Calculated properties

According to r²SCAN on HSE06 geometries, a Si vacancy complexed with a H interstitial defect in 4H-carborundum (4H polytype, charge -1, spin 1, on the hexagonal site of Si, about C3v symmetry, nucleus: C with 3 Si at 1.83 Å, with the most spin, mean of 3 alike) (remark: in a test radical the isotropic part was over 25% off the all-electron value) has an isotropic ¹³C hyperfine coupling a of 74.5 MHz and an axial ¹³C hyperfine coupling b (A∥ = a + 2b) of 23.8 MHz.